Computed values

ωB97M-V/SMD//B3LYP-D4 run on Si–O bond cleavage in Si(OH)2F-OH by H2O in the aqueous phase, microsolvated by 3 additional waters, in pure water, associative channel (remark: this method missed its lab check) finished: Gibbs energy of the fourth transition state relative to the separated reactants (Si-O breaks, 25 °C) = 32.6 kJ/mol, Gibbs energy of the product complex relative to the separated reactants (25 °C) = 5.9 kJ/mol
PBE0-D3(BJ)/SMD//B3LYP-D4 run on the aqueous cleavage of the Si-O bond of Si(NH2)2(OH)-OSiH3 (a cluster model of silicon oxynitride) by H3PO4 with H3O⁺, 3 further explicit waters, etchant at 1 mol/L, its parts already together, associative path (remark: this method missed its lab check; in ωB97M-V/SMD it lies below a neighboring minimum, so is no barrier from that side) finished: Gibbs energy of the fourth transition state relative to the separated reactants (H transfer, 25 °C) = -36.1 kJ/mol, Gibbs energy of the sixth transition state relative to the separated reactants (H transfer, 25 °C) = -79.5 kJ/mol, Gibbs energy of the seventh transition state relative to the separated reactants (H transfer, 25 °C) = -62.3 kJ/mol
ωB97M-V/C-PCM//B3LYP-D4 run on Si-O bond cleavage in SiF3-OSiH3 by H2O(aq) aided by AcOH, with SiF3-OSiH3 as a model cluster for SiO2, with 3 extra explicit water molecules and 1 M etchant, via an associative route (remark: this method missed its lab check) finished: Gibbs energy of the fourth transition state relative to the separated reactants (Si-O breaks, 25 °C) = 36.8 kJ/mol, Gibbs energy of the product complex relative to the separated reactants (25 °C) = 31.7 kJ/mol
LC-ωPBE-D3(BJ)/SMD//B3LYP-D4 run on aq. H2O2 oxidation of In(OH)2(H2O)-PH2 (In-P bond, InP cluster model), explicit solvation by 2 extra waters, 1 molar etchant, oxidation in more than one elementary step (remark: this method missed its lab check; includes the metal's uptake of water; the metal may hold too few waters) finished: Gibbs energy of the fourth transition state relative to the separated reactants (In-O forms, 25 °C) = -322.6 kJ/mol, Gibbs energy of the fourth intermediate relative to the separated reactants (with the bond whole and a new group other than water on the metal after the oxidant has split, 25 °C) = -330.5 kJ/mol, Gibbs energy of the fifth transition state relative to the separated reactants (2 H transfers, 25 °C) = -306.9 kJ/mol, Gibbs energy of the fifth intermediate relative to the separated reactants (with the bond whole and a new group other than water on the metal after the oxidant has split, 25 °C) = -334.4 kJ/mol, Gibbs energy of the sixth transition state relative to the separated reactants (In-P breaks and H transfer, 25 °C) = -284.8 kJ/mol, Gibbs energy of the product complex relative to the separated reactants (25 °C) = -412.5 kJ/mol
LC-ωPBE-D3(BJ)/SMD//B3LYP-D4 run on aqueous Si-N bond scission in SiF3-NHSi(NH2)3 (a cluster representing silicon nitride) by HF in the presence of H3O⁺, reactants plus 3 explicit H2O, preformed etchant complex conc. 1 M, associative mechanism (remark: this method missed its lab check; in ωB97M-V/SMD it lies below a neighboring minimum, so is no barrier from that side) finished: Gibbs energy of the fourth transition state relative to the separated reactants (H transfer, 25 °C) = -94.3 kJ/mol
PBE0-D3(BJ)/SMD//B3LYP-D4 run on wet-etch step in which aqueous HF2⁻ breaks the Si-N bond of the SiCN cluster model SiF3-NHCH3, with 3 extra explicit water molecules and 1 M etchant, via an associative route (remark: this method missed its lab check) finished: Gibbs energy of the fourth transition state relative to the separated reactants (Si-N breaks, 25 °C) = -39.9 kJ/mol, Gibbs energy of the product complex relative to the separated reactants (25 °C) = -95.5 kJ/mol
ωB97M-V/SMD//B3LYP-D4 run on aqueous Si-N bond rupture in the Si(OSiH3)(NH2)2-NHSiH3 cluster model of Si oxynitride with H2F3⁻ as the etching species, with 3 extra explicit water molecules and 1 M etchant, via an associative route (remark: this method missed its lab check; in ωB97M-V/SMD it lies below a neighboring minimum, so is no barrier from that side) finished: Gibbs energy of the fourth transition state relative to the separated reactants (H transfer, 25 °C) = -48.8 kJ/mol
r2SCAN-D4/SMD//B3LYP-D4 run on breaking of the germanium-germanium bond in Ge(OH)F2-GeH3 (a molecular model of germanium) by the HF2⁻ ion in water, with 3 extra explicit water molecules and 1 M etchant, via an associative route (remark: this method missed its lab check) finished: Gibbs energy of the fourth transition state relative to the separated reactants (2 H transfers, 25 °C) = 101.1 kJ/mol, Gibbs energy of the product complex relative to the separated reactants (25 °C) = -11.7 kJ/mol
LC-ωPBE-D3(BJ)/SMD//B3LYP-D4 run on aqueous Si-N bond scission in Si(NH2)3-NHSi(OH)3 (a cluster representing silicon nitride) by HF in the presence of H3O⁺, reactants plus 3 explicit H2O, preformed etchant complex conc. 1 M, associative mechanism (remark: this method missed its lab check; in ωB97M-V/SMD it lies below a neighboring minimum, so is no barrier from that side) finished: Gibbs energy of the fourth transition state relative to the separated reactants (2 H transfers, 25 °C) = -112.1 kJ/mol, Gibbs energy of the sixth transition state relative to the separated reactants (H transfer, 25 °C) = -143.0 kJ/mol
LC-ωPBE-D3(BJ)/SMD//B3LYP-D4 run on the aqueous oxidation of the Zn-Te bond of Zn(OH)(H2O)2-TeH (a cluster model of ZnTe) by Br2, 3 further explicit waters, etchant at 1 mol/L, multistep oxidation (remark: this method missed its lab check; the vibrations don't confirm a saddle; includes the metal's uptake of water; the metal may hold too few waters) finished: Gibbs energy of the fourth transition state relative to the separated reactants (Zn-Br forms and Zn-Te breaks, 25 °C) = -149.7 kJ/mol
ωB97M-V/C-PCM//B3LYP-D4 run on Si-O bond breaking by acid hydrolysis (H3O⁺, aqueous) in the Si(OH)2F-OSi(OH)3 cluster model of SiO2, A-type (associative) path, +1 explicit H2O, 1 M etchant (remark: this method missed its lab check; no saddle was found, so a constrained structure stands in for it; in ωB97M-V/SMD it lies below a neighboring minimum, so is no barrier from that side; with so few waters the separated reactants lie too high, so the etchant seems too reactive) finished: Gibbs energy of the fourth transition state relative to the separated reactants (Si-O breaks, 25 °C) = 85.2 kJ/mol
LC-ωPBE-D3(BJ)/SMD//B3LYP-D4 run on Si–O bond scission via acidic hydrolysis with H3O⁺(aq) in the SiF3–OB(OH)2 cluster model of borosilicate glass, with 3 extra explicit water molecules and 1 M etchant, via an associative route (remark: this method missed its lab check; probably too high, as the hydronium must stay beside the bond) finished: Gibbs energy of the fourth transition state relative to the separated reactants (Si-O breaks, 25 °C) = 64.2 kJ/mol, Gibbs energy of the product complex relative to the separated reactants (25 °C) = 37.2 kJ/mol